{"compound": "Na2H4GaO4Cl", "space_group": "P4/nmm, no. 129", "method": "PBEsol", "cell volume per atom [Å^3/atom]": 12.1}
{"compound": "Sr2LaWO6", "space_group": "C2/m", "system": "+0.5% biaxial strain in the (001) plane", "method": "r²SCAN", "cell volume per atom [Å^3/atom]": 15.1}